{"compound": "orthorhombic MoW2S3O6", "space_group": "Cmmm", "method": "PBEsol", "remark": "doubtful: the cell and its end members may not have kept one structure", "enthalpy of mixing ΔH_mix from the Cmmm end members W2MoO9 and W2MoS9 [meV per atom]": 224.3}